zinc-blende SiC, calcium on the silicon site by r2SCAN -> distance from the Ca atom to its nearest neighbour, C (charge -2) 2.23 Å, displacement of the Ca atom from the lattice site (charge -2) 0.02 Å